monoclinic Mg2CdZnO4 (space group No. 6), shear strain of +1.12% between the [001] and [010] directions
functional: PBEsol
electron band mass: 0.22 m0

orthorhombic Ta3N5 (space group No. 63)
functional: PBE
electron band mass: 0.42 m0

orthorhombic FePI (space group No. 31)
functional: PBE
electron band mass: 1.60 m0

As2S3 (space group P-1)
functional: PBE+D3(BJ)
electron band mass: 0.62 m0

monoclinic ordered Mg0.75Zn0.25Se (space group No. 8)
functional: PBE
electron band mass: 0.17 m0

cubic TlO4Cl (space group No. 216), (110) biaxial strain, ε∥ = +2.25%, ε⊥ = 0
functional: PBE
electron band mass: 0.80 m0

monoclinic Sr2HfSnO6 (space group No. 12)
functional: LDA
electron band mass: 0.48 m0

monoclinic HgZn5Te6 (space group No. 8), under biaxial strain of -1% in the (100) plane
functional: LDA
electron band mass: 0.06 m0